Simulation summary

[HSE] Fe on Ga's site with added H near the interface of Si3N4 on the polar faces of GaN, 3.2 Å into the GaN from its (0001) gallium-face interface with Si₃N₄ (interface 1) (remark: one site in one model; its depth differs with its charge): net spin magnetic moment in charge state -1 = 3 μB, max. Hirshfeld spin per atom (Fe, q = -1) = 3.18 μB
[HSE] hydrogen interstitial close to the amorphous Al₂O₃/amorphous Si₃N₄ interface, z = 2.4 Å into a-Si₃N₄ (z = 0 at interface 2), nearest bonded atoms 1 N at q = +1 and 1 Si at q = -1 (remark: one site in one model): net spin magnetic moment in charge state 0 = 1 μB, d(H–Si), shortest bond of the H atom, q = 0 = 1.466 angstrom, IAO charge on the hydrogen atom (q = 0) = -0.16 e, max. Hirshfeld spin per atom (N, q = 0) = 0.68 μB
[HSE] O vacancy with added S near the amorphous HfO₂/amorphous InGaZn₄O₇ interface, a-HfO₂ side of interface 1, d = 0.2 Å (remark: one site in one model; the passivant doesn't stay bonded at the defect; its depth differs with its charge): net spin magnetic moment in charge state +6 = 0.00 μB, d(S–O), shortest bond of the S atom, q = +6 = 1.512 angstrom, IAO charge on the sulfur atom (q = +6) = 1.66 e
[HSE] an O vacancy with added N near the interface of amorphous HfO2 on amorphous Al2O3, 0.1 Å into the amorphous Al2O3 from interface 1 (remark: one site in one model; the defect moves or rebonds away from this site): net spin magnetic moment in charge state +5 = 0.00 μB, d(N–O), shortest bond of the N atom, q = +5 = 1.189 angstrom, IAO charge on the nitrogen atom (q = +5) = 0.34 e
[HSE] interstitial O near the interface of Al2O3 on Ga-terminated GaAs(001), 8.1 Å into the GaAs from interface 2, the lower cation-terminated (001) face of GaAs against Al2O3, bonded to 1 As + 1 Ga at charge 0, bonded to 4 Ga at charge -2 (remark: one site in one model): net spin magnetic moment in charge state -2 = 0.00 μB, d(O–Ga), shortest bond of the O atom, q = -2 = 2.036 angstrom, IAO charge on the oxygen atom (q = -2) = -0.80 e
[r²SCAN] Sn atom dissolved interstitially in amorphous Si₂N₂O, q = 0 e, averaged over the simulation cells (remark: a learned potential made the glass; the guest binds to a flaw of the glass in some cells): total magnetic moment in the initial state of migration = 0.0 μB, distance from Sn to its nearest atom at the start of migration = 2.18 angstrom, strain energy of the amorphous host at the initial state of the hop = 4.15 eV
[HSE] Si vacancy with added H near the interface of pseudomorphic Si0.75Ge0.25 on Si(001), d_int = 3.4 Å (in Si₀.₇₅Ge₀.₂₅, from interface #1) (remark: one site in one model): net spin magnetic moment in charge state -2 = 1 μB, d(H–Si), shortest bond of the H atom, q = -2 = 1.487 angstrom, IAO charge on the hydrogen atom (q = -2) = -0.06 e, max. Hirshfeld spin per atom (Si, q = -2) = 0.21 μB
[HSE] vacancy on the P site near the interface of HfO₂ and In-terminated InP (001), InP side of interface 1 (upper cation-terminated (001) face, against HfO₂), 8.0 Å deep, coordinated by 4 In (remark: one site in one model): net spin magnetic moment in charge state +2 = 1 μB, shortest In-In distance across the vacancy in charge state +2 = 4.35 angstrom, max. Hirshfeld spin per atom (In, q = +2) = 0.33 μB